1. MoCo3Al2 (space group P4/mmm), (101) surface, 13.1 Å film: DFT-HSE06 (remark: doubtful) work function φ 4.02 eV
2. monoclinic Ca2NbN3 (space group #15): DFT-PBEsol heat of formation -1.32 eV atom⁻¹
3. monoclinic PbCd3Se2Te2 (space group #8), Bi replacing Te (next to 4 Cd), 1 in 8: DFT-HSE06 substitutional energy 2.01 eV
4. rhombohedral WSTe (space group #160), freestanding sheet, 2 layers: evGW0@r²SCAN calculated lowest direct bandgap 2.369 eV
5. tetragonal Ti2Co5Cu (space group #139): EAM (force field) volume 12.7 Å³ per atom
6. kotulskite (PdTe), neutral Te on the Pd site, 32-atom cell: OFR2 average DOS within approximately ±0.4 eV of the Fermi level 0.535 states/eV per atom
7. tetragonal CaCo2As2 (space group #139), neutral Co monovacancy, 25-atom cell: DFT-r2SCAN average DOS within approximately ±0.4 eV of the Fermi level 0.513 states/eV per atom, spin polarization near the Fermi level 4.37 %, cell spin magnetic moment 7.274 μB, largest single-site spin moment (m_max) 0.863 μB
8. ScBiTe3, neutral Sc on the Bi site in a sheet, 35-atom cell: HISS (remark: doubtful) conduction band minimum below the vacuum level 4.76 eV